Simulation summary

According to r2SCAN + one-dimensional multiphonon theory with HSE06 coupling, Co on Si's site in 3C-SiC [F-43m] (net spin 1 μB at charge 0 and 2 μB at charge -1, in a metastable form at charge -1) (remark: the carrier changes its orbital on the way; from an extrapolated curve; other routes probably dominate; such values missed their lab check badly, and real capture can be far faster) has a direct NMP hole capture cross section, 300 K, charge state -1 of 5.3e-19 cm².
At the HSE06 + one-dimensional multiphonon theory level, the H_{i}–S_{O} pair in monoclinic gallium oxide (on the O site with 3 Ga neighbours at a mean 1.91 Å, net spin 1 μB at charge +2 and 0 μB at charge +1) (remark: one charge is never the lowest (negative U); the pair isn't bound at some charges; from an extrapolated curve; other routes probably dominate; such values missed their lab check badly, and real capture can be far faster) shows a direct NMP electron capture cross section, 300 K, charge state +2 of 2.7e-24 cm², a direct NMP electron capture cross section, 450 K, charge state +2 of 1.1e-22 cm², a nonradiative electron capture coefficient at 300 K, direct multiphonon emission, for a center initially in charge state +2 of 6.1e-17 cm³/s and an apparent activation energy for thermally activated electron capture, from σn(T) near 300 K, capture at charge +2 of 0.22 eV.
According to DD-r2SCAN + one-dimensional multiphonon theory with HSE06 coupling, the V_{Ga}–Be_{Ga} pair in gallium nitride (GaN) (net spin 2 μB at charge -2 and 1 μB at charge -3) (remark: the pair isn't bound at some charges; such values missed their lab check badly, and real capture can be far faster) has a direct NMP electron capture cross section, 300 K, charge state -2 of 2.8e-21 cm².
At the DD-r2SCAN + one-dimensional multiphonon theory with HSE06 coupling level, a Li_{Al} center in aluminum nitride (AlN) (net spin 1 μB at charge -1 and 0 μB at charge -2) (remark: from an extrapolated curve; other routes probably dominate; such values missed their lab check badly, and real capture can be far faster) shows a direct NMP hole capture cross section, 300 K, charge state -2 of 4.8e-17 cm².